Hf at the Σ7 (321)[-111] symmetric tilt grain boundary in bcc Mo, one solute atom per 0.93 nm² by r²SCAN (remark: not checked against measurements) => segregation energy to the free surface, referenced to a substitutional solute in bulk Mo, most favourable site on either fracture surface (negative favours segregation) -0.59 eV